- NH2- and NH-covered beta-phase Si3N4(0001) (6.0 and 6.0 per nm², respectively), surface N atom (bonded to 2 H and Si, and to Co of the adsorbate; donating an H bond to N; level with the adsorbate-free surface's top heavy atom) beside the adsorbed product of the step Co(CO)3(NO) → Co(CO)2(NO)* + CO, surface coverage 0.67 nm⁻²: HSE06 ΔSCF on r2SCAN+rVV10 geometries (remark: its lab check passed, but had no case like this; the product may have lower forms) N 1s binding energy (referenced to the vacuum level of the adsorbate-free surface, calibrated to one measured line) 402.57 eV, XPS chemical shift of N 1s from the substrate component 2.13 eV
- HfO2 (amorphous, 6.7 surface OH per nm²), N atom (in C12H29N3Ta; bonded to 2 C and Ta; one of 2 alike) of the adsorbed product of the step O-H* + Ta(NtBu)(NEt2)3 → O-Ta(NtBu)(NEt2)2* + HNEt2, surface coverage 0.84 nm⁻²: PBEsol ΔSCF on r2SCAN+rVV10 geometries (remark: its lab check passed, but had no case like this; one small patch, and a learned potential made the glass; the product may have lower forms) N 1s binding energy (referenced to the vacuum level of the adsorbate-free surface, calibrated to one measured line) 401.93 eV
- Si(100)-(2×1), with one NH2 and one H on each dimer, and every NH2 on the same side of the row, surface N atom (bonded to 2 H and Si, and to B of the adsorbate; level with the adsorbate-free surface's top heavy atom) beside intact adsorbed BF3, coverage 0.85 per nm²: HSE06 ΔSCF on r2SCAN+rVV10 geometries (remark: its lab check passed, but had no case like this) N 1s binding energy (referenced to the vacuum level of the adsorbate-free surface, calibrated to one measured line) 404.45 eV